DFT results

hexagonal WMoS2Se2 [#187], under uniaxial strain of -1% in the [1-100] direction by PBE+D3(BJ) => mean transverse strain ε_trans 0.174 %
Ti4Al2CN [P-3m1], -1% uniaxial strain along [1-100] by GGA-PBEsol => mean transverse strain ε_trans 0.199 %
rhombohedral Ti7CN6 [#166], under uniaxial strain of +1.2% in the [0001] direction by GGA-PBE => mean transverse strain ε_trans -0.290 %
trigonal Co-Ni-Ag compound Co2NiAg [#156], under uniaxial strain of -1% in the [0001] direction by GGA-PBEsol => mean transverse strain ε_trans 0.231 %
trigonal Ga3Al3N5P [#156], under uniaxial strain of +1% in the [1-100] direction by GGA-PBE => mean transverse strain ε_trans -0.233 %
trigonal ordered PtSe1.25Te0.75 [#156], under uniaxial strain of +1% in the [1-100] direction by PBE+D3(BJ) => mean transverse strain ε_trans -0.378 %
tetragonal lead(II) titanate [#99], under uniaxial strain of +3% in the [110] direction by GGA-PBE => mean transverse strain ε_trans -1.731 %
trigonal ordered In0.25Ga0.75Te [#156], under uniaxial strain of +1% in the [1-100] direction by PBE+D3(BJ) => mean transverse strain ε_trans -0.250 %